Task: estimate the r2SCAN+U result for FePt2SbO8 (space group P2).
Answer: ρ_calc 8.89 g/cm3 and ΔE vs. competing phases 25 meV atom⁻¹

Task: estimate the r2SCAN result for CoNi4 (space group I4/m).
Answer: ρ_calc 9.27 g/cm3, ΔE vs. competing phases 18 meV atom⁻¹, cohesive energy of the solid 4.64 eV/atom and DOS at the Fermi level 1.16 per eV per atom